[Si(C4H3O5)(OH)3]²⁻(aq), tetrahedral, singlet, ligand bound by 1 alcohol O; ligand, in any protonation state: L-malate by ωB97M-V/SMD//B3LYP-D4 with no outer waters → intrinsic atomic orbital (IAO) charge of the Si atom 1.92 e, intrinsic atomic orbital charge on the L-malate ligand -2.31 e, mean q_IAO per OH ligand -0.54 e, maximum hydrogen IAO charge 0.416 e